DFT results

Formula  Symmetry  Functional  Result
monoclinic intermetallic Ni2Cu3Al5  Cm  MACE-MPA-0 (machine-learned potential)  polycrystalline shear modulus in the Voigt-Reuss-Hill approximation 67.73 GPa; E_VRH 172.5 GPa; Poisson's ratio from the Hill-averaged bulk and shear moduli 0.274; isotropic aggregate V_P 6.327 km s⁻¹; speed of sound (shear waves, polycrystal) 3.531 km s⁻¹; Debye temperature from elastic wave velocities 491.1 K
monoclinic intermetallic Ca2Bi3  C2/m  PET-OMat-S (machine-learned potential)  polycrystalline shear modulus in the Voigt-Reuss-Hill approximation 15.44 GPa; E_VRH 40.78 GPa; Poisson's ratio from the Hill-averaged bulk and shear moduli 0.321; isotropic aggregate V_P 2.871 km s⁻¹; speed of sound (shear waves, polycrystal) 1.475 km s⁻¹; Debye temperature from elastic wave velocities 153.2 K
PtNi4Cu4  I4/mmm  EAM (force field)  polycrystalline shear modulus in the Voigt-Reuss-Hill approximation 71.55 GPa; E_VRH 188.2 GPa; elastic tensor component C11 280.6 GPa; elastic tensor component C12 77.37 GPa; elastic tensor component C13 145.1 GPa; elastic tensor component C33 227.7 GPa
cubic Br3Ca3P  Pm-3m  vdW-DF2  polycrystalline shear modulus in the Voigt-Reuss-Hill approximation 23.66 GPa; E_VRH 58.33 GPa; elastic tensor component C11 81.13 GPa; elastic tensor component C12 13.92 GPa; elastic tensor component C44 18.66 GPa; Poisson's ratio from the Hill-averaged bulk and shear moduli 0.232